{"compound": "polar orthorhombic (Pca21) Hf0.5Zr0.5O2 with Sr on 6.25% of the cation sites and Nb on 12.5% of the cation sites", "system": "stress-free, one quasi-random Hf13Zr13Nb4Sr2O64 cell, single domain, axis 1 the long one and 3 along the polarization as counted from fluorite", "method": "LDA", "remark": "not checked against measurements", "e33 [C/m2]": -1.27, "e31 [C/m2]": -1.42, "e32 [C/m2]": -1.88, "e15 [C/m2]": -0.04, "e24 [C/m2]": 1.04}
{"compound": "La,Mo-codoped polar orthorhombic HfO2 (Pca2₁) with 12.5% La and 6.25% Mo on the cation sites", "system": "zero stress, single Hf26La4Mo2O64 SQS, single domain, axis 1 ∥ long axis, axis 3 ∥ P (fluorite reference)", "method": "HSE", "remark": "not checked against measurements", "e33 [C/m2]": -2.36, "e31 [C/m2]": -4.10, "e32 [C/m2]": -1.97, "e15 [C/m2]": -0.56, "e24 [C/m2]": 0.21}